Crystal & Theory & Remark & Shortest distance to an Ru atom at the bottom of the step [Å] & q_Bader at the step foot [e] & Absolute value of the Hirshfeld magnetic moment at the step's foot [Bohr magnetons] \\
\hline
isolated Ru adatom at the A-type step (square microfacet) of Ru(0001), with every third edge site occupied by Mg & PBEsol & the adatom is metastable, as it's lower once it enters or rearranges the surface; the added element's arrangement is assumed & 2.45 & -0.05 & 0.00 \\